Sc3Zn2Al(010) surface (Cmmm) / PBEsol / E_vac − E_F: 3.73 eV
Sc11Cu4Al9(110) surface (Cmmm) / r2SCAN / E_vac − E_F: 3.36 eV
Nb2CP MAX phase(10-10) surface / r2SCAN / E_vac − E_F: 4.34 eV
Zr3GaO(130) surface (Cmcm) / r2SCAN / E_vac − E_F: 3.76 eV
Li3Ni7P4 (C2/m), (112) surface, no spin / r2SCAN / E_vac − E_F: 4.58 eV
LaRu2Si2(001) surface (I4/mmm) / PBEsol / E_vac − E_F: 2.21 eV
Hf2Zr2C3 (C2/c), (24-1) surface / r2SCAN / E_vac − E_F: 3.42 eV
Nb8Ru(101) surface (Fmmm) / r2SCAN+rVV10 / E_vac − E_F: 3.99 eV
CaLu2Co9(01-15) surface (R-3m) / r2SCAN / E_vac − E_F: 3.41 eV
Sc5S6(131) surface (C2/m) / r2SCAN / E_vac − E_F: 3.14 eV
Fe2Pd5(221) surface (C2/c) / r2SCAN / E_vac − E_F: 4.68 eV
Sc6SbSe4(10-1) surface (C2/m) / r2SCAN / E_vac − E_F: 3.12 eV
V3Fe(111) surface (Pm-3n), spin-unpolarized / PBEsol / E_vac − E_F: 3.89 eV
CaRhP (P213), (520) surface / r2SCAN / E_vac − E_F: 3.70 eV
1T-MoS2 (P-3m1), (0001) surface / r2SCAN+rVV10 / E_vac − E_F: 5.32 eV [lab value: MoS2 (phase not stated): work function = 4.85 eV (effective work function of 2D material layer, surface not stated clean, KPFM)]
Hf4N3(10-14) surface (R-3m) / r2SCAN / E_vac − E_F: 3.26 eV
LaInO(113) surface (P4/nmm) / r2SCAN / E_vac − E_F: 2.51 eV
Y4PdZn(110) surface (F-43m) / r2SCAN / E_vac − E_F: 3.29 eV
Ba2TbWO6(110) surface (Fm-3m) / r2SCAN / E_vac − E_F: 3.36 eV
TiNb4Mo3(112) surface (P4/mmm) / r2SCAN / E_vac − E_F: 4.00 eV
In3Se2(01-18) surface (R-3m) / r2SCAN+rVV10 / E_vac − E_F: 4.25 eV
Zr4Ga5(110) surface (I4/mmm) / r2SCAN / E_vac − E_F: 4.23 eV
Zr2Co3Ga(11-22) surface (P63/mmc) / r2SCAN / E_vac − E_F: 4.06 eV
YCu2Si2 (I4/mmm), (102) surface / r2SCAN / E_vac − E_F: 3.62 eV
NaBa4Cd3(001) surface (P4/mmm) / r2SCAN / E_vac − E_F: 2.55 eV
Ag3Al(0001) surface (P63/mmc) / r2SCAN / E_vac − E_F: 4.66 eV
Ac3Zn2Si4(001) surface (C2/m) / r2SCAN+rVV10 / E_vac − E_F: 3.69 eV
FeCoSi (C2/m), (010) surface / r2SCAN / E_vac − E_F: 4.76 eV
NdNiGe2 (Cmcm), (001) surface, no spin / r2SCAN / E_vac − E_F: 3.99 eV
Th3In2C(111) surface (Cmmm) / r2SCAN / E_vac − E_F: 3.34 eV
Na2PdP(310) surface (Cmcm) / PBEsol / E_vac − E_F: 3.42 eV
CaZnSi(10-12) surface (P63/mmc) / r2SCAN / E_vac − E_F: 3.80 eV